Computed values

At the BEEF-vdW level, the (11-20) surface of Rh3Cu (space group R-3m, No. 166) (8.0 Å thick layer) shows a density of states within about 0.2 eV of the Fermi level of 1.445 states/eV per atom. At the LDA level, the (311) surface of L12 Pt3Sn (space group Pm-3m) (3.6 Å film) shows a density of states within about 0.2 eV of the Fermi level of 0.946 states/eV per atom. According to MGGAC, a (101) film of Mg5Y (about 13 Å thick ({301} on the underlying tetragonal axes), with Ag for the outermost Mg) has a density of states within about 0.2 eV of the Fermi level of 0.563 states/eV per atom. At the r²SCAN level, the (10-11) surface of Pt2NiIn4 (space group R-3m) (3.6 Å film) shows a density of states within about 0.2 eV of the Fermi level of 0.403 states/eV per atom.